compound  symmetry  theory  remark  static dielectric constant
SrGaAlTe4  P4/nbm  PBEsol  doubtful  13.1